DFT results

| Compound | Symmetry | Case | Theory | Remark | Result |
|---|---|---|---|---|---|
| (001)-oriented SrPd4Si2 surface | P42/mnm, no. 136 | 5.6-Å-thick slab | HSE12s | - | WF 3.74 eV |
| (11-20)-oriented BaSrPdGa surface | R3m, no. 160 | 8.9-Å-thick slab | MVS | - | calculated E_gap 0.00 eV |
| alpha-Ta2C | P-3m1 | Sc substituting for Ta, 1 in 18 | HSE06 | - | energy of substitution 0.70 eV |
| Ba3Pb5Si4O16 | Pm, no. 6 | - | PBEsol | - | calculated E_gap 3.29 eV |
| Ca2Pd6Sb3 | P-62m | (10-10) surface, 19.7 Å film | HSE06 | - | WF 3.94 eV |
| Mo2Ir3B5 | Imm2, no. 44 | - | rev-vdW-DF2 | - | average DOS within approximately ±0.4 eV of the Fermi level 0.358 states/eV per atom |
| W2MoS5Te | P3m1, no. 156 | neutral Va_Mo, 36-atom supercell, referenced to the pure elements | MACE-MPA-0+D3(BJ) (machine-learned potential) | - | formation energy 5.56 eV |
| HfS2 | R-3m, no. 166 | - | MGGAC | - | reciprocal of the direction-averaged inverse hole effective mass 0.894 m_e |
| beta-MoB | Cmcm | (100) surface, 9.4 Å film | vdW-DF3-opt2 | - | WF 4.70 eV |
| CaAuCuGe2 | I-4m2 | (100) surface, 6.3 Å film | HSE06 | - | average DOS within approximately ±0.2 eV of the Fermi level 0.258 states/eV per atom |
| (110)-oriented Rh2CuAl surface | Fm-3m, no. 225 | 4.2-Å-thick slab | PBEsol | doubtful | average DOS within approximately ±0.2 eV of the Fermi level 1.237 states/eV per atom |
| TaIrSi | Pnma | Pb substituting for Ir, 1 in 8 | vdW-DF3-opt1 | doubtful: it includes the strain energy of another functional's geometry | energy of substitution 6.07 eV |
| Ti2FePt | P4/mmm, no. 123 | - | PBEsol | - | atomic volume 13.8 Å³/atom |
| La2AgCu | Pmc21 | (110) surface, 3.7 Å film | BEEF-vdW | - | average DOS within approximately ±0.2 eV of the Fermi level 1.755 states/eV per atom |
| LiAlSi2O6 | C222, no. 21 | neutral Al_i, 40-atom supercell, referenced to the pure elements | LDA | doubtful: it includes the strain energy of another functional's geometry | formation energy 3.16 eV |
| CrTi2Te4 | - | (110)-oriented film, ca. 7 Å thick, in the ordered crystal's own setting, outermost Te sites occupied by S | PBEsol+DMFT | - | calculated E_gap 0.00 eV |